densified a-SiO$_2$, one CO molecule, at one cell's limiting aperture, a ring window of 8 Si and 8 O atoms, centered 1.67 Å from the closest atom of the undeformed glass, nearest contact C–O 2.42 Å by rev-vdW-DF2 on r²SCAN+rVV10 geometries (remark: not checked against measurements; the glass is a bond-switching model) => activation energy of permeability (peak of the lowest-barrier path across the glass, gas-phase reference) 1.93 eV, diffusion barrier (highest point on the lowest-barrier path through the glass, relative to the lowest-energy site) 2.03 eV